crystal & case & theory & remark & result \\
\hline
SiH(CH$_{3}$)$_{3}$* → Si(CH$_{3}$)$_{3}$* + H* on acac-precovered Ir(111) (3.1 acac/nm²) & 1.61 nm² cell, acac: acetylacetonate & harmonic transition-state theory on optB88-vdW//rev-vdW-DF2 & the same calculation in rev-vdW-DF2 missed its lab check on clean surfaces' barriers; the layer has a lower arrangement that the search missed; the barrier may be too high, as the path starts above the reactants' lowest state; the layer rearranges into a higher form than its reference, and a lower one may exist; the search may have missed a lower arrangement of the layer; may be too fast, as any rise to the separated fragments isn't counted & log10 of the forward rate constant in s⁻¹ at 200 °C -3.7; log10 of the forward rate constant in s⁻¹ at 300 °C -1.4; log10 of the forward rate constant in s⁻¹ at 400 °C 0.2; log10 of the unblocked reaction probability per gas-surface encounter at 300 °C (no blocking by the layer) -13.4 \\
reaction Rh(EtCp)(chd)* + O* → Rh(chd)* + cyclo[C(CH2CH3)CH(O)CHCHCH]* on Rh(100) & chd: 1,3-cyclohexadiene & harmonic transition-state theory on RPBE//rev-vdW-DF2 & the path may rise further; only an estimate, as no saddle converged & log10 of the forward rate constant in s⁻¹ at 200 °C, per site at unit coverages 8.1; log10 of the forward rate constant in s⁻¹ at 300 °C, per site at unit coverages 8.9; log10 of the forward rate constant in s⁻¹ at 400 °C, per site at unit coverages 9.5; log10 k$_{b}$ (s⁻¹ per site, unit coverages) at 300 °C 1.0 \\
reaction Si2H6* → 2 SiH3* on Si-terminated tetragonal MoSi2(112) precovered with 3.6 (Cp) per nm² & 1.65 nm² cell & harmonic transition-state theory on rev-vdW-DF2 & this method missed its lab check on clean surfaces' barriers; the barrier may be too high, as the path starts above the reactants' lowest state; the layer rearranges into a higher form than its reference, and a lower one may exist; the search may have missed a lower arrangement of the layer & log10 of the forward rate constant in s⁻¹ at 200 °C -5.6; log10 of the forward rate constant in s⁻¹ at 300 °C -2.7; log10 of the forward rate constant in s⁻¹ at 400 °C -0.6; log10 of the unblocked reaction probability per gas-surface encounter at 300 °C (no blocking by the layer) -15.4 \\
elementary step N$_{2}$H$_{4}$* → NH$_{2}$NH* + H* on CO-covered Ru(0001) with 9.8 preadsorbed CO per nm² & 1.02 nm² cell & harmonic transition-state theory on optB88-vdW//rev-vdW-DF2 & the same calculation in rev-vdW-DF2 missed its lab check on clean surfaces' barriers & log10 of the forward rate constant in s⁻¹ at 200 °C 1.8; log10 of the forward rate constant in s⁻¹ at 300 °C 3.8; log10 of the forward rate constant in s⁻¹ at 400 °C 5.2; log10 k$_{b}$ (s⁻¹ per site, unit coverages) at 300 °C -1.2 \\